Computed values

Q: What does HSE give for Sc on Hf's site next to Sn on Hf's site in monoclinic HfO2 in P21/c (charge 0, spin 1/2, about C1 symmetry, nucleus: Hf with 7 O at 2.04 to 2.23 Å, 2.23 Å from the atom with the most spin) (remark: the isotropic part lacks core polarization)?
A: The principal ¹⁷⁷Hf hyperfine value (smallest in size) is -13.4 MHz, the principal ¹⁷⁷Hf hyperfine value (middle in size) is -14.2 MHz and the principal ¹⁷⁷Hf hyperfine value (largest in size) is -15.9 MHz.